We ran HISS on ZrNb₂Mo₃ (P4/mmm) and found that its near-Fermi-level density of states (DOS, window half-width ≈ 0.2 eV) is 0.896 states/eV per atom. When LaRuZnB2 (I-4m2) is calculated with HSE12s, the near-Fermi-level density of states (DOS, window half-width ≈ 0.2 eV) is 0.558 states/eV per atom, the G_Hill is 65.69 GPa, the Hill Young's modulus E_H is 164.5 GPa, the C11 is 206.6 GPa, the C12 is 55.76 GPa and the C13 is 75.04 GPa. We ran r²SCAN on Pd₃AuInSn (P3m1) and found that its near-Fermi-level density of states (DOS, window half-width ≈ 0.2 eV) is 0.381 states/eV per atom, its free-carrier plasma energy averaged over all directions is 6.933 eV, its bare in-plane plasma frequency ω_p,ab is 7.257 eV, its Drude plasma energy ħω_p along the c axis is 6.232 eV, its bulk resistivity × MFP, directional mean is 9.523 10⁻¹⁶ Ω m² and its in-plane ρλ product is 8.959 10⁻¹⁶ Ω m². When PdNiSn4 (P4/mmm) is calculated with PBEsol, the near-Fermi-level density of states (DOS, window half-width ≈ 0.2 eV) is 0.442 states/eV per atom, the G_Hill is 28.04 GPa, the Hill Young's modulus E_H is 75.62 GPa, the C11 is 118.7 GPa, the C12 is 70.08 GPa and the C13 is 60.36 GPa. When Ba₂Au₂Sn (Immm) (biaxially strained by -3% in the (100) plane) is calculated with r²SCAN, the near-Fermi-level density of states (DOS, window half-width ≈ 0.2 eV) is 0.297 states/eV per atom, the E(ε) − E(0) is 11.52 meV atom⁻¹ and the avg. in-plane stress (+ = tension) is -2.124 GPa. When Pb3Ge5 (R3m) is calculated with PBEsol, the near-Fermi-level density of states (DOS, window half-width ≈ 0.2 eV) is 0.372 states/eV per atom. We ran HSE06 on TaNb2VN4 (P3m1) and found that its near-Fermi-level density of states (DOS, window half-width ≈ 0.2 eV) is 0.032 states/eV per atom. We ran LDA on Ga₂AlAsSb₂ (I4̄m2) and found that its near-Fermi-level density of states (DOS, window half-width ≈ 0.2 eV) is 0.371 states/eV per atom. When Zr4C2SbS (P-6m2) is calculated with LDA, the near-Fermi-level density of states (DOS, window half-width ≈ 0.2 eV) is 0.341 states/eV per atom. We ran HSE06 on fluorite-type AuIn₂ ([111] axis strained uniaxially by -0.8%) and found that its near-Fermi-level density of states (DOS, window half-width ≈ 0.2 eV) is 0.305 states/eV per atom, its average band velocity magnitude at E_F is 13.80 10⁵ m/s, its E(ε) − E(0) is 0.256 meV atom⁻¹ and its uniaxial tensile stress (negative in compression) is -0.530 GPa. We ran HISS on In (I4/mmm) (-2% uniaxial strain along [001]) and found that its near-Fermi-level density of states (DOS, window half-width ≈ 0.2 eV) is 0.376 states/eV per atom and its average band velocity magnitude at E_F is 17.67 10⁵ m/s. We ran r²SCAN on RuIr₃ (Pmmm) and found that its near-Fermi-level density of states (DOS, window half-width ≈ 0.2 eV) is 0.833 states/eV per atom, its average band velocity magnitude at E_F is 6.194 10⁵ m/s, its free-carrier plasma energy averaged over all directions is 9.798 eV and its bulk resistivity × MFP, directional mean is 4.120 10⁻¹⁶ Ω m². We ran PBEsol on RhPt₂Zn (Cmmm) (biaxially strained by -3% in the (001) plane) and found that its near-Fermi-level density of states (DOS, window half-width ≈ 0.2 eV) is 0.786 states/eV per atom, its average band velocity magnitude at E_F is 4.807 10⁵ m/s, its E(ε) − E(0) is 37.36 meV atom⁻¹ and its avg. in-plane stress (+ = tension) is -13.35 GPa. We ran WC on MgSc₂Zr (P4/mmm) and found that its near-Fermi-level density of states (DOS, window half-width ≈ 0.2 eV) is 1.147 states/eV per atom and its average band velocity magnitude at E_F is 2.223 10⁵ m/s. We ran MS2 on Ti₂WIn (P4/mmm) ([110] axis strained uniaxially by +2%) and found that its near-Fermi-level density of states (DOS, window half-width ≈ 0.2 eV) is 0.607 states/eV per atom and its average band velocity magnitude at E_F is 3.533 10⁵ m/s. When Ag₂Cu₃Al₃ (R32) (in the Ag₂Zn₃Al₃ lattice) is calculated with r²SCAN, the near-Fermi-level density of states (DOS, window half-width ≈ 0.2 eV) is 0.308 states/eV per atom. We ran MVS on Hf₆TeSe₃ (Amm2) (biaxially strained by +0.5% in the (001) plane) and found that its near-Fermi-level density of states (DOS, window half-width ≈ 0.2 eV) is 0.293 states/eV per atom. When Mo2Co3Cu (P-6m2) is calculated with AM05, the near-Fermi-level density of states (DOS, window half-width ≈ 0.2 eV) is 1.099 states/eV per atom, the near-E_F spin polarization is -2.98 % and the highest spin moment of any atom is 0.812 μB. We ran HSE06 on hcp Cd (6 GPa) (remark: doubtful: the k-mesh, or the interpolation on it, may be too coarse) and found that its near-Fermi-level density of states (DOS, window half-width ≈ 0.2 eV) is 0.260 states/eV per atom and its average band velocity magnitude at E_F is 12.00 10⁵ m/s. We ran r²SCAN on B20 NiSi (P2₁3) ([001] axis strained uniaxially by +1.2%) and found that its near-Fermi-level density of states (DOS, window half-width ≈ 0.2 eV) is 0.307 states/eV per atom, its E(ε) − E(0) is 0.531 meV atom⁻¹ and its uniaxial tensile stress (negative in compression) is 1.041 GPa. When AuCd (R3̄m) (in the AuAg lattice) is calculated with LAK, the near-Fermi-level density of states (DOS, window half-width ≈ 0.2 eV) is 0.291 states/eV per atom and the average band velocity magnitude at E_F is 12.78 10⁵ m/s. We ran LDA (VWN) on TaV2C2 (R-3m) and found that its near-Fermi-level density of states (DOS, window half-width ≈ 0.2 eV) is 0.538 states/eV per atom. We ran HSE06 on RuPdSi (F-43m) and found that its near-Fermi-level density of states (DOS, window half-width ≈ 0.2 eV) is 0.542 states/eV per atom and its average band velocity magnitude at E_F is 6.697 10⁵ m/s. When SrAgSi₃ (I4mm) is calculated with optB88-vdW, the near-Fermi-level density of states (DOS, window half-width ≈ 0.2 eV) is 0.230 states/eV per atom. When CuSiP₂ (I4̄2d) is calculated with vdW-DF2, the near-Fermi-level density of states (DOS, window half-width ≈ 0.2 eV) is 0.611 states/eV per atom. We ran AM05 on Ga₄AlN₂As₃ (R3m) (in the Ga₄AlN₂P₃ lattice) and found that its near-Fermi-level density of states (DOS, window half-width ≈ 0.2 eV) is 0.097 states/eV per atom. We ran optB88-vdW on Ga3In2Bi5 (I-4m2) (+2.4% biaxial strain in the (100) plane) and found that its near-Fermi-level density of states (DOS, window half-width ≈ 0.2 eV) is 0.158 states/eV per atom. When Fe₅Ge (P3̄m1) is calculated with revTPSS, the near-Fermi-level density of states (DOS, window half-width ≈ 0.2 eV) is 0.800 states/eV per atom, the near-E_F spin polarization is -30.77 % and the highest spin moment of any atom is 2.488 μB. We ran vdW-DF-cx on ZrTaSnS₆ (P3m1) and found that its near-Fermi-level density of states (DOS, window half-width ≈ 0.2 eV) is 0.286 states/eV per atom. When YRhSi (P4/nmm) is calculated with PBEsol, the near-Fermi-level density of states (DOS, window half-width ≈ 0.2 eV) is 0.643 states/eV per atom, the G_Hill is 69.98 GPa, the Hill Young's modulus E_H is 175.4 GPa, the C11 is 217.8 GPa, the C12 is 93.35 GPa and the C13 is 79.38 GPa. When Mo₃Ru (Pm3̄n) is calculated with PBEsol, the near-Fermi-level density of states (DOS, window half-width ≈ 0.2 eV) is 1.138 states/eV per atom. We ran mBEEF on Sr₂AgGa (Amm2) and found that its near-Fermi-level density of states (DOS, window half-width ≈ 0.2 eV) is 0.799 states/eV per atom and its average band velocity magnitude at E_F is 4.240 10⁵ m/s.